Simulation summary

Formula; Case; Theory; Remark; Harmonic wavenumber [1/cm]
Si(100)-(2×1) with 0.5 ML OH and 0.5 ML H (one of each on every dimer, OH all on one side of the row); gain peak (mostly the umbrella of CH3 bonded to C) in the infrared difference spectrum (after less before, reacting groups only, field normal to the surface, 20 cm-1 line width) of the step O-H* + Hf(NEtMe)4 → O-Hf(NEtMe)3* + HNEtMe, 1.2 nm² per periodic cell; r²SCAN+rVV10; the product may have lower forms; 1395